Task: estimate the PBEsol result for SrPtSi3 in I4mm.
Answer: density of states within about 0.2 eV of the Fermi level 0.300 states/eV per atom, shear modulus (Hill average) 56.09 GPa, Young's modulus (Hill average) 143.5 GPa, elastic constant C11 170.9 GPa, elastic constant C12 65.67 GPa and elastic constant C13 79.99 GPa

Task: estimate the HSE06 result for Ag2TlBSe4 in I-4.
Answer: volume 24.1 Å³ per atom

Q: What does rVV10 give for AlInS$_3$ in Cmc2$_1$?
A: The lowest optical phonon at the zone centre (negative if imaginary) is 41.88 cm⁻¹.

Q: What does HSE06+D3(BJ) give for Pt$_3$SeS$_5$ in R3 (remark: doubtful: it relaxed to a cell whose proportions differ from the given one's by over 8%)?
A: The theoretical smallest direct gap is 1.306 eV.